First-principles data

Crystal  Symmetry  Case  Theory  Remark  Result  experimental value
CuGaSnTe4  I-4  temperature: 600, bands: hse06, carriers: electrons, doping: 19  AMSET without the carriers' screening of phonons (r2SCAN's bands fitted to HSE06's, with spin-orbit coupling)  -  electron POP scattering rate at 600 K (undoped crystal) 43.0 per ps; Seebeck coefficient calculated with AMSET at 600 K and an electron concentration of 10¹⁹ cm⁻³ -330 μV K⁻¹  -
TaCl3  P-62m  -  r2SCAN+rVV10  -  theoretical density 4.88 g/cm³; E_coh per atom 4.44 eV per atom  TaCl3 (phase not stated): density 5.03 g/cm³ (293 K)
AuGaTe2  Ibam  -  hybrid DFT (HSE06)  -  cell volume per atom 32.2 Å3/atom  -
cubic K₃CuO  Pm-3m  -  DFT (r2SCAN)  without LO-TO splitting  highest phonon wavenumber at q = 0 (without LO–TO splitting) 233 cm⁻¹  -